First-principles data

Q: What does LAK on r2SCAN geometries give for an O atom (bonded to 2 Ga and 1 Zn; 2.91 Å from the defect) at an O vacancy (charge +2; the missing O was bonded to 1 In, 1 Ga and 2 Zn; nearest metals Zn at 1.9 Å, Ga at 2.4 Å, Zn at 2.5 Å, In at 2.6 Å and Ga at 3.4 Å) in InGaZnO$_{4}$ in the amorphous phase (remark: such values missed their lab check; a learned potential made the glass; includes a lasting rearrangement of the glass)?
A: The quadrupole coupling C_Q of ¹⁷O is 5.31 MHz.